Computed values

formula  symmetry  method  result
monoclinic barium iridate  C2/m, monoclinic  r²SCAN  resistivity times mean free path along worst axis 452 ×10⁻¹⁶ Ω m²
Ba₅SiO₄Cl₆  C2/c, monoclinic  r²SCAN  mean Bader basin volume (Ba) 26.0 Å³; mean Bader basin volume (Si) 2.9 Å³; mean Bader basin volume (O) 17.4 Å³; mean Bader basin volume (Cl) 32.7 Å³